DFT results

| compound | symmetry | case | method | remark | result |
|---|---|---|---|---|---|
| SbPS4 | P-1 | Te substitutional on Sb (TeSb), crystallographic site 2i, (x, y, z) = (0.14, 0.98, 0.34) | HSE06 | further charges may be stable | (-/+) defect level above the top of the valence band 1.31 eV; (-/+) defect level below the bottom of the conduction band 1.43 eV |
| zircon-type HfSiO4 | - | Si–Al defect pair (SiHf–AlSi) | r2SCAN | Al_Si–Si_Hf can rearrange into a lower defect | (-/0) defect level above the top of the valence band 0.33 eV; (2-/-) defect level above the top of the valence band 4.71 eV; (3-/2-) defect level above the top of the valence band 5.29 eV |
| HfBaSi3O9 | P-6c2 | Er substitutional on Ba (ErBa) | r²SCAN with HSE06 band edges | 4f levels left out | (0/+) defect level above the top of the valence band 5.27 eV; (0/+) defect level below the bottom of the conduction band 1.20 eV; (-/0) defect level above the top of the valence band 6.47 eV; (-/0) defect level below the bottom of the conduction band 0.01 eV |
| Ga3Cu3SiSe8 | P-4 | Cr substitutional on Cu (CrCu), at (0, 0, 0), Wyckoff 1a | HSE06 | - | (0/+) defect level above the top of the valence band 0.88 eV; (0/+) defect level below the bottom of the conduction band 1.10 eV |